First-principles data

According to DFT (r2SCAN), Al3In3PSb5 (space group Pmm2) (same cell size and shape as In3Ga3PSb5) has an electronic density of states near the Fermi level (within about 0.4 eV) of 0.382 states/eV per atom.